Simulation summary

compound  space group  method  result
tetragonal Sr2Pt4GaAl3  #115  r²SCAN  unit-cell edge length a 4.441 Å; lattice parameter c 10.02 Å
cubic Ba2AuSb  #225  r²SCAN  unit-cell edge length a 8.268 Å